Calculated properties

GFN1-xTB (tight binding) gives Ge7C [P-43m] a volume of 21.3 Å3/atom.
rVV10 predicts that PbSnS2 [No. 38] (+1% biaxial strain in the (001) plane) has a reciprocal of the direction-averaged inverse hole effective mass of 0.224 m₀, a total energy per atom referenced to zero strain of 1.856 meV per atom and an average in-plane stress (tensile positive) of 1.188 GPa.
DFT-r2SCAN gives HgPb3Se2Te2 [No. 65] (-2.4% biaxial strain in the (010) plane) (remark: doubtful) a total energy per atom referenced to zero strain of 16.63 meV per atom.
evGW@r2SCAN predicts that ZrS2O6 [No. 164] has a theoretical band gap of 6.90 eV.
SOGGA11 gives Ag2O [No. 166] (+3.6% biaxial strain in the (0001) plane) a density of states within about 0.2 eV of the Fermi energy of 0.655 states/eV per atom, a total energy per atom referenced to zero strain of 5.228 meV per atom and an average in-plane stress (tensile positive) of 1.919 GPa.
DFT-r2SCAN gives SrOsFeSe6 [No. 162] (remark: not the ground state; doubtful: the cells may differ in a second way, such as a distortion that only some of them made, so their differences needn't come from the stated change) a total magnetic moment per atom of 0.31 μB per atom.
PET-OMat-S (machine-learned potential) predicts that ordered FePt2Se0.5S1.5 [No. 8] has a volume of 15.3 Å3/atom.
MVS predicts that ZrTaMo4 [No. 65] (+1.2% shear strain between [010] and [001]) has a density of states within about 0.2 eV of the Fermi energy of 0.508 states/eV per atom.
DFT (LDA) gives In3Se [No. 139] (remark: doubtful: it includes the strain energy of another functional's geometry) a formation energy per atom of -0.09 eV/atom.
PET-OMat-S (machine-learned potential) gives WNi8 [No. 139] a volume of 11.2 Å3/atom.
DFT-HSE06 gives In2GaP2As [No. 71] (at 10 GPa) a density of states within about 0.2 eV of the Fermi energy of 0.379 states/eV per atom.
r2SCAN+rVV10 gives Mn3In2Si [No. 65] a volume of 15.7 Å3/atom.